{"formula": "acetylacetone (enol) adsorbed on fluorinated monoclinic ZrO2(001), with 7.5 bridging F per nm²", "case": "coverage 0.93 per nm², intact", "xc": "r2SCAN+rVV10", "minimum O-Zr distance between adsorbate O and surface Zr [Å]": 2.24, "largest change in O–H bond distance upon adsorption [Å]": -0.036, "largest change in C–O bond distance upon adsorption [Å]": 0.021, "largest change in C-C bond length on adsorption [Å]": -0.017}